Crystal, Symmetry, Case, Method, Result
MgAg2In, Fm-3m, "(111) surface, ending in In over Ag", DFT-r2SCAN, WF 4.31 eV
triclinic CuSb₆O₈(SO₄)₂ (010) surface, P1̄, "terminated by 2 O, with Sb beneath", r2SCAN+rVV10, average surface stress (fxx + fyy)/2 (positive in tension) 0.5 N/m